{"compound": "amorphous Ga-Zn mixed oxide with a molar Ga-to-Zn ratio of 2:1", "system": "O atom (neighbours Ga at 1.89 Å (which has 3 O), Ga at 1.92 Å (4 O), Ga at 1.92 Å (4 O); 2.55 Å from the defect) at an O vacancy (charge +1; the missing O was bonded to 2 Ga and 1 Zn; nearest metals Ga at 1.4 Å, Ga at 1.8 Å, Zn at 2.6 Å, Ga at 3.5 Å and Zn at 3.6 Å)", "method": "DFT (r2SCAN)", "remark": "not checked against measurements; a learned potential made the glass; this form is never the stable one in HSE06", "¹⁷O a_iso [MHz]": -49.7, "¹⁷O hyperfine coupling A_xx (smallest-magnitude principal value) [MHz]": -37.4, "principal value of A(¹⁷O) with the second-largest magnitude [MHz]": -37.7, "largest-magnitude principal component of the oxygen-17 hyperfine interaction [MHz]": -74.1}
{"compound": "InAs", "space_group": "F-43m", "system": "interstitial Li at the antiphase boundary on (110), after sliding sideways from the ideal structure, charge +1", "method": "PBEsol on r2SCAN geometries", "remark": "not checked against measurements", "segregation energy at the lowest-energy site in the fault (negative = bound) [eV]": 0.133, "segregation energy at the lowest-energy site near the fault (negative = bound) [eV]": -0.027}
{"compound": "Rh65O35 with an amorphous structure", "system": "melt-quenched, atoms at rest", "method": "LDA + Kubo-Greenwood on PBEsol geometries", "remark": "the same calculation in r2SCAN missed its lab check on glasses; a learned potential made the glass", "zero-temperature resistivity [μΩ-cm]": 141}
{"compound": "amorphous In-Zn mixed oxide with a molar In-to-Zn ratio of 1:5", "system": "In atom (bonded to 6 O; 3.96 Å from the defect) at interstitial H (charge -1; as a hydroxyl; nearest metals Zn at 2.3 Å, Zn at 2.3 Å, In at 2.5 Å, Zn at 2.6 Å and Zn at 2.6 Å)", "method": "LAK on r2SCAN geometries", "remark": "such values missed their lab check, which had only other elements; a learned potential made the glass; it may ionize in a larger cell; metals trap two of the electrons, and in HSE06 such forms are almost never as stable as charge +1; includes a lasting rearrangement of the glass", "¹¹⁵In C_Q [MHz]": 202}
{"compound": "amorphous InGaZnO4 of low density (5.53 g/cm³)", "system": "In atom (bonded to 4 O; to 5 O without the defect; 2.19 Å from the defect) at an O vacancy (charge 0; the missing O was bonded to 1 In, 1 Ga and 2 Zn; nearest metals Ga at 1.6 Å, Zn at 1.8 Å, In at 2.2 Å, Zn at 2.6 Å and Ga at 3.5 Å)", "method": "HSE06 on r2SCAN geometries", "remark": "such values missed their lab check, which had only other elements; a learned potential made the glass", "¹¹⁵In C_Q [MHz]": -181}
{"compound": "Pt2Si", "space_group": "I4/mmm", "system": "interstitial Cl", "method": "r2SCAN + defect scattering theory", "remark": "not checked against measurements; a host atom left its site as it relaxed; may depend on the cell's size; spin-orbit coupling would change it", "direction-averaged residual resistivity per atomic percent in the dilute limit [μΩ cm per at.%]": 22.6, "a-axis residual resistivity per atomic percent in the dilute limit [μΩ cm per at.%]": 26.4, "c-axis residual resistivity per atomic percent in the dilute limit [μΩ cm per at.%]": 15.1}
{"compound": "clean Cu(111) surface", "system": "etch step NF3(g) → F (on 3 Cu) + NF2 (on 1 Cu) (NF3 breaking its N-F bond), 0.88 nm² cell", "method": "transition-state theory on RPBE//r2SCAN+rVV10", "remark": "not checked against measurements; a structure isn't fully relaxed", "log10 of the rate per empty site in s⁻¹ for gas-phase reactant at 1 Torr crossing the barrier at 25 °C": -11.4, "log10 of the rate per empty site in s⁻¹ for gas-phase reactant at 1 Torr crossing the barrier at 250 °C": -5.3, "log10 of the rate per empty site in s⁻¹ for gas-phase reactant at 1 Torr crossing the barrier at 600 °C": -1.9}
{"compound": "zirconium diboride", "space_group": "P6/mmm", "system": "vacancy-mediated aluminum diffusion, on Zr's site, paired with a vacancy of Zr", "method": "RPBE on r2SCAN geometries", "remark": "the same calculation in r2SCAN missed its lab check; may not be converged with the cell's size", "diffusion activation energy at constant vacancy concentration [eV]": 4.74}
{"compound": "bare W(110) versus amorphous SiO2 with 4.1 OH per nm²", "system": "initial uptake of methoxo(methyl)bis(methylcyclopentadienyl)hafnium after the inhibitor (dimethylamino)trimethylsilane (100 Pa; a layer with a one-molecule gap in each cell wherever it stays), precursor at 10 Pa", "method": "transition-state theory on rev-vdW-DF2//r2SCAN+rVV10 (no better than guessing on published processes)", "remark": "this method missed its lab check on sticking probabilities; first steps on ideal surfaces, not a film's selectivity; one patch of a glass that a learned potential made; the limits are for a further step that takes 1 s or no time; the reference surface relaxed to a lower form; the slab has a lower form; this approach missed its lab check on selectivity; uptake on SiO2 may be too high; uptake on W(110) is rough", "lower bound on the orders of magnitude by which uptake is faster on W(110) than on SiO2 at 250 °C": 4.8, "upper bound of log_10(r_W(110)/r_SiO2), r = uptake rate, at 250 °C": 8.6}
{"compound": "the reaction Ru(Me-amd)(CO)2* → Ru(Me-amd)(CO)* + CO* on Ru(10-11)", "system": "Me-amd: N,N'-dimethylacetamidinate", "method": "optB88-vdW//rev-vdW-DF2", "remark": "the same calculation in rev-vdW-DF2 missed its lab check", "E_TS − E_IS, with the adsorbed reactant as initial state [eV]": 0.33}
{"compound": "a-SiO2 (4.1 Si-CH3/nm²)", "system": "C atom (in C2H4; bonded to 2 H and C, and to C of the surface) of reacted C2H4 (turned into C3H7 (with CH3 from the slab, on Si)), coverage 0.69 per nm²", "method": "r2SCAN ΔSCF on r2SCAN+rVV10 geometries", "remark": "its lab check passed, but had no case like this; one small patch, and a learned potential made the glass; other products may be lower", "E_B(C 1s) (adsorbate-free surface E_vac = 0, calibrated to one experimental line) [eV]": 289.83}
{"compound": "decomposition of surface-bound B2 to 2 surface-bound boron atoms on the Mo(110) facet", "method": "RPBE//rev-vdW-DF2", "remark": "the saddle has no imaginary mode on a rigid slab", "E_TS − E_IS, with the adsorbed reactant as initial state [eV]": 0.51}
{"compound": "elemental silver(650) surface", "space_group": "Fm-3m", "system": "unreconstructed, vicinal to (110)", "method": "DFT-PBEsol", "remark": "not checked against measurements", "surface energy per unit area [J m⁻²]": 1.2, "experimental value": "Ag (Fm-3m): mean surface energy = 1.14 J/m² (crystal-vapour)"}
{"compound": "(La, H) co-doped anatase TiO2 (1 La_Ti + 1 H_i in 8 f.u.)", "system": "lowest arrangement found, stress-free, space group P1, the ideal anatase cell's axes a ≤ b, single domain at 0 K and fixed strain", "method": "DFT-PBEsol", "remark": "the same calculation in r2SCAN+rVV10 missed its lab check; the cell is polar, so this may be a frozen ferroelectric's response", "a-axis relative permittivity between −1 and +1 MV/cm": 58.9, "induced polarization along the a axis at 1 MV/cm for the stiffer field polarity [μC cm⁻²]": 4.93, "capacitive energy density at an a-axis electric field of 1 MV/cm with the stiffer polarity [J/cm³]": 2.29, "induced polarization along the a axis at 1 MV/cm for the softer field polarity [μC cm⁻²]": 5.32, "a-axis stored energy density U at 1 MV/cm for the softer polarity [J/cm³]": 2.49}
{"compound": "the gas-phase dissociative ionization e⁻ + TiBr4 → TiBr3⁺ + Br + 2 e⁻", "method": "r2SCAN-D4//ωB97X-D3(BJ)", "remark": "not checked against measurements", "0 K thermochemical threshold energy [eV]": 11.90}
{"compound": "otherwise chlorine-covered silicon (001)-(2×1) surface", "system": "reaction SiH2(g) → SiH2* (addition to dangling bonds; the Si atom bridges the two sites) at the two atoms of one dimer (bare Si and bare Si), 2.36 nm² cell", "method": "RPBE//r2SCAN+rVV10", "remark": "not checked against measurements; a structure isn't fully relaxed", "E(product) − E(separated reactants) [eV]": -3.11}
{"compound": "the aqueous cleavage of the Si-N bond of Si(SiH3)2(NH2)-NHSiH3 (a cluster model of silicon-rich nitride) by acid hydrolysis with H3O⁺", "system": "3 further explicit waters, etchant at 1 mol/L, associative path", "method": "PBE0-D3(BJ)/SMD//B3LYP-D4", "remark": "this method missed its lab check; no saddle was found, so a constrained structure stands in for it", "G(TS3, Si-N breaking) − ΣG(isolated reactants) at 25 °C [kJ/mol]": -12.4}
{"compound": "a free-standing (100) film of 6 cation layers cut from monoclinic (P21/c) HfO2", "system": "with 2 H2O taken up on each face per 27 Å² cell", "method": "LDA on r2SCAN+rVV10 geometries", "remark": "the same calculation in r2SCAN+rVV10 missed its lab check", "surface energy per unit area (mean of both faces, relative to the crystal and free H2O at 0 K) [J m⁻²]": -0.6, "ΔE_ads per H2O vs. the bare slab (exothermic if negative) [eV]": -2.194}
{"compound": "gas-phase dissociation Al(iBu)Cl2 → AlCl2 + iBu", "method": "PBE0-D3(BJ)//ωB97X-D3(BJ)", "remark": "not checked against measurements", "dissociation energy at 0 K [eV]": 3.27}
{"compound": "gaseous SnMe3(OSiMe3)", "system": "name: trimethyl(trimethylsiloxo)tin", "method": "ωB97M-V without VV10//ωB97X-D3(BJ)", "remark": "not checked against measurements", "mean electronic polarisability at zero frequency [Å3]": 20.9}
{"compound": "amorphous In-Ga mixed oxide with a molar In-to-Ga ratio of 2:1", "system": "O atom (neighbours Ga at 1.89 Å (which has 4 O), In at 2.16 Å (5 O), In at 2.31 Å (6 O), In at 2.35 Å (6 O); 2.71 Å from the defect) at an O vacancy (charge +1; the missing O was bonded to 1 In and 2 Ga; nearest metals Ga at 2.0 Å, In at 2.1 Å, Ga at 2.6 Å, Ga at 2.9 Å and In at 3.6 Å)", "method": "HSE06 on r2SCAN geometries", "remark": "not checked against measurements; a learned potential made the glass; the structure isn't a minimum in HSE06; it may ionize in a larger cell; this form is never the stable one in HSE06", "¹⁷O a_iso [MHz]": -55.7, "¹⁷O hyperfine coupling A_xx (smallest-magnitude principal value) [MHz]": -50.1, "principal value of A(¹⁷O) with the second-largest magnitude [MHz]": -50.2, "largest-magnitude principal component of the oxygen-17 hyperfine interaction [MHz]": -66.7}
{"compound": "amorphous indium gallium zinc oxide with an atomic ratio of In:Ga:Zn = 1:1:2", "system": "O atom (neighbours Ga at 1.92 Å (which has 4 O), Zn at 1.99 Å (4 O), Zn at 2.06 Å (4 O), In at 2.28 Å (6 O); 2.36 Å from the defect) at an O vacancy holding one H (charge +1; as H on metal; the missing O was bonded to 2 Ga and 1 Zn; nearest metals Ga at 1.7 Å, Ga at 1.9 Å, Zn at 2.0 Å, In at 3.2 Å and Zn at 3.4 Å)", "method": "r2SCAN ΔSCF", "remark": "not checked against measurements; a learned potential made the glass; without the cell's charged background, about 0.2 eV higher per unit of positive charge", "O 1s BE shift vs. mean O BE of the defect-free film [eV]": 0.35}
{"compound": "adsorbed H2O on bare Pt(111)", "system": "coverage 0.94 per nm², intact", "method": "rev-vdW-DF2", "remark": "the same calculation in r2SCAN+rVV10 missed its lab check", "energy of adsorption, negative when adsorption is favorable [eV]": -0.39}
{"compound": "amorphous carbon-doped silicon oxide (SiCOH) with a methyl/Si molar ratio of two thirds (represented by Si27C18O45H54)", "system": "reaction Si-CH3 + HF → Si-F + CH4 of one molecule with one Si-CH3 bond, at one 1.83 Å bond picked for a low transition state, with the attacked Si bonded to 3 O and 1 C, and the leaving C to 3 H and 1 Si at angles of 110°, 111° and 113° to the bond, with the molecule beside it, before it reacts", "method": "r2SCAN+rVV10", "remark": "the glass is a bond-switching model", "distance of the departing carbon atom from the attacked silicon atom [Å]": 1.83, "internuclear distance r between the attacked silicon and the fluorine of the attacking molecule [Å]": 3.55, "interatomic distance between the reacting molecule's F and the migrating H [Å]": 0.96, "distance of the transferred hydrogen atom from the leaving carbon atom [Å]": 3.27}
{"compound": "amorphous Si3N4 with areal densities of 4.3 × 10¹⁴ NH2/cm² and 4.3 × 10¹⁴ NH/cm²", "system": "N atom (bonded to 2 C, and to Si of the surface) of intact adsorbed pyridine, coverage 0.86 per nm²", "method": "r2SCAN+rVV10", "remark": "one small patch, and a learned potential made the glass; the surface is metastable, as it has a lower form", "internuclear distance of the nitrogen-carbon bond [Å]": 1.34, "nitrogen–silicon bond distance to the surface [Å]": 2.17, "z − z(top heavy atom of the adsorbate-free surface) [Å]": 0.0}
{"compound": "gas-phase reaction Rh(allyl)(C2H4)2 + H2 → RhH(C2H4)2 + propene", "method": "PBE0-D3(BJ)", "remark": "not checked against measurements; the saddle lies below the separated products; oxidative addition wasn't searched", "one-step barrier height in enthalpy at 298 K with respect to the free reactants [kJ/mol]": 41.6, "activation entropy at 298 K and 1 bar for a single step, relative to separated reactants [J/(mol K)]": -126}
{"compound": "adsorbed IrCl(CO)3 on Ir(111)", "method": "r2SCAN+rVV10//rev-vdW-DF2", "remark": "the same calculation in rev-vdW-DF2 missed its lab check", "E_ad (negative = bound) [eV]": -3.95, "formation energy w.r.t. Ir(s) + CH4(g) + H2O(g) + HCl(g) + H2(g) [eV]": 3.24}
{"compound": "PO + H⁻ channel of DEA to gaseous P(O)H", "method": "PBE0-D3(BJ)//ωB97X-D3(BJ)", "remark": "not checked against measurements", "0 K thermochemical threshold energy [eV]": 2.10}
{"compound": "gas-phase oxidative addition Rh(C2H4)2(acac) + H2 → RhH2(C2H4)2(acac)", "system": "acac: acetylacetonate", "method": "r2SCAN-D4//ωB97X-D3(BJ)", "remark": "the same calculation in ωB97M-V missed its lab check on activation energies", "activation enthalpy at 298 K relative to the separated reactants on the singlet surface [kJ/mol]": 62.9}
{"compound": "cleavage of hydrogen from surface-bound CH3CH2CH2, with CH3CHCH2 and H both staying adsorbed, on NiSi2(111) terminated by silicon", "method": "RPBE//rev-vdW-DF2", "E_TS − E_IS, with the adsorbed reactant as initial state [eV]": 1.66}
{"compound": "bare W(110)", "system": "reaction AlMe2(OiPr) → AlC4H10O* + CH3* (AlMe2(OiPr) = isopropoxodimethylaluminium) at a full inhibitor layer of butanethiol (bound by BuSH → C4H9* + S* + ½ H2; 2.7 per nm²), less one molecule per cell,, 1.48 nm² cell", "method": "r2SCAN+rVV10", "net Bader charge of the reacting W atom at the TS [e]": -0.17, "net Bader charge of the reacting Al atom at the TS [e]": 2.03, "net Bader charge of the reacting C atom at the TS [e]": -0.55}
{"compound": "aqueous conversion of [Zn(C6H4O2)(H2O)4] (octahedral, singlet, ligand bound by 2 phenolic O) to [Zn(C6H5O2)(OH)(H2O)2] (trigonal bipyramidal, singlet, ligand bound by 1 phenolic O and 1 phenolic OH, protonated at coordinated phenolic O)", "system": "balanced by liquid water; ligand, in any protonation state: catecholate", "method": "r2SCAN-D4/SMD//B3LYP-D4 with no outer waters", "remark": "not checked against measurements", "standard Gibbs free energy change at 25 °C [kJ/mol]": 11.8}